Q: What does r2SCAN give for the Ga PKA in gallium mononitride (P6$_3$mc, hexagonal) (wurtzite phase, primary knock-on atom with 4 N nearest neighbors, 192-atom simulation cell, T = 0 K, initial velocity along [0.91 -0.22 -0.69 -1], 48° from the vector to a nearest neighbor, aimed 0.9 Å wide of the N atom 4.5 Å ahead, one 29.7 eV recoil event) (remark: not checked against measurements)?
A: The maximum potential energy along the trajectory relative to the perfect crystal is 23.09 eV.